First-principles data

| formula | symmetry | method | remark | result |
|---|---|---|---|---|
| Ag2Cs3F6 | C2/c | r2SCAN+rVV10 | the magnetic order is undecided | largest atomic moment 0.55 μB; magnetisation 0.05 T; lead of parallel spins over the best other order 0.0 meV per magnetic atom |
| Fe2MgO24P6Ti2Zn | R3 | r2SCAN+U | - | largest atomic moment 4.00 μB; magnetisation 0.00 T; lead of parallel spins over the best other order -17 meV per magnetic atom |
| C36FeSi35 | P3m1 | r²SCAN | the magnetic order is undecided | largest atomic moment 3.06 μB; magnetisation 0.06 T; size of the spin polarisation at Fermi level 100 %; lead of parallel spins over the best other order 0.0 meV per magnetic atom |
| Cu2Te2Y7 | Imm2 | HSE06 | the magnetic order is undecided | largest atomic moment 0.13 μB; magnetisation 0.00 T; lead of parallel spins over the best other order 0.0 meV per magnetic atom |
| AlLiNi3O5 | C2/m | r2SCAN+U | - | largest atomic moment 1.68 μB; magnetisation 0.00 T; lead of parallel spins over the best other order -65 meV per magnetic atom |
| IrPr2Si2 | C2/m | r²SCAN | 4f moments left out | largest atomic moment 0.18 μB; magnetisation 0.00 T; size of the spin polarisation at Fermi level 0.00 %; lead of parallel spins over the best other order -6 meV per magnetic atom |
| AsGd3S2 | P-3m1 | r2SCAN+rVV10 | - | largest atomic moment 7.04 μB; magnetisation 0.00 T; size of the spin polarisation at Fermi level 0.00 %; lead of parallel spins over the best other order -30 meV per magnetic atom |
| Pb3CoSn12Te16 | R3m | r2SCAN+rVV10 | - | largest atomic moment 2.37 μB; magnetisation 0.00 T; size of the spin polarisation at Fermi level 0.00 %; lead of parallel spins over the best other order -9 meV per magnetic atom |
| Ag2F6In | P42/mnm | HSE06 | - | largest atomic moment 0.35 μB; magnetisation 0.08 T; lead of parallel spins over the best other order 14 meV per magnetic atom |
| Fe4HfMn | F-43m | r²SCAN | - | largest atomic moment 3.62 μB; magnetisation 1.67 T; size of the spin polarisation at Fermi level 9 %; lead of parallel spins over the best other order 132 meV per magnetic atom |
| Al3Mn4V2 | P-3m1 | r²SCAN | - | largest atomic moment 3.28 μB; magnetisation 0.00 T; size of the spin polarisation at Fermi level 0.00 % |
| Co3Ga2La | P6/mmm | r²SCAN | - | largest atomic moment 1.81 μB; magnetisation 0.00 T; size of the spin polarisation at Fermi level 0.00 %; lead of parallel spins over the best other order -13 meV per magnetic atom |
| C2Co3Cr3Ta6 | Imm2 | r²SCAN | - | largest atomic moment 1.65 μB; magnetisation 0.31 T; size of the spin polarisation at Fermi level 12 % |
| Sr2FeIrO6 | P-1 | r²SCAN | - | largest atomic moment 3.81 μB; magnetisation 0.67 T; size of the spin polarisation at Fermi level 100 %; lead of parallel spins over the best other order 54 meV per magnetic atom |
| YCrTeO6 | P-31c | r²SCAN | - | largest atomic moment 2.39 μB; magnetisation 0.00 T; lead of parallel spins over the best other order -8 meV per magnetic atom |
| AgNY3 | Pm-3m | r²SCAN | - | largest atomic moment 0.12 μB; magnetisation 0.13 T; size of the spin polarisation at Fermi level 34 %; lead of parallel spins over the best other order 12 meV per magnetic atom |